First-principles data

At the PBEsol level, NbNiAl2 in I-4m2 (remark: doubtful: it includes the strain energy of another functional's geometry) shows a ΔEf of -0.26 eV per atom.
According to PBE+D3(BJ), BiSbSTe2 in R3m has a ΔEf of -0.27 eV per atom.
At the r²SCAN level, Ta3ZrNb2N3 in Cm shows a ΔEf of -1.13 eV per atom.
At the PBE+D3(BJ) level, ordered Sn0.2Si0.8C in R3m (remark: doubtful: it includes the strain energy of another functional's geometry) shows a ΔEf of 0.03 eV per atom.
According to PET-OMat-S+D3(BJ) (machine-learned potential), In4AlGaSe3S3 in Cm has a ΔEf of -0.56 eV per atom.
At the PBEsol level, titanium disulfide in Pca21 (remark: doubtful: it includes the strain energy of another functional's geometry) shows a ΔEf of -1.19 eV per atom. In the lab, TiS2 (hexagonal, P-3m1) shows a formation enthalpy of -407.1 kJ/mol (298 K).
According to r²SCAN, Cd3Zn2Te5 in Imm2 has a ΔEf of -0.56 eV per atom.
According to PET-OMAD-S (machine-learned potential), Al5GaN6 in C2/m has a ΔEf of -1.18 eV per atom.
At the WC level, KNaPt4Se3S3 in Cm (remark: doubtful: it includes the strain energy of another functional's geometry) shows a ΔEf of -0.61 eV per atom.
At the r²SCAN level, alpha-silicon nitride (remark: doubtful) shows a ΔEf of -1.33 eV per atom. In the lab, it shows a formation enthalpy of -850.9 kJ/mol, or -1.26 eV/atom (α).
At the WC level, Cd2ZnTe3 in C2 (remark: doubtful: it includes the strain energy of another functional's geometry) shows a ΔEf of -0.38 eV per atom.
According to r²SCAN, SnGeSi2O8 in C2 has a ΔEf of -2.29 eV per atom.
At the PBEsol level, ordered Si1.5Ge0.5C in C2221 shows a ΔEf of 0.17 eV per atom.
According to PET-OMat-S (machine-learned potential), Y3ScPt4Bi4 in P-43m has a ΔEf of -0.98 eV per atom.
At the PBE level, MgZn3Sn2O8 in Pm shows a ΔEf of -1.65 eV per atom.
At the PBE level, Y3LuO6 in R3 (remark: doubtful: it includes the strain energy of another functional's geometry) shows a ΔEf of -3.52 eV per atom.